tetragonal Ca<sub>2</sub>LaZn (I4/mmm) by r2SCAN+rVV10 => theoretical density 3.54 g/cm³, decomposition energy ΔE<sub>d</sub> (compound minus competing phases) 13 meV/atom, E<sub>coh</sub> 2.73 eV per atom, electronic DOS g(E<sub>F</sub>) 0.74 per eV per atom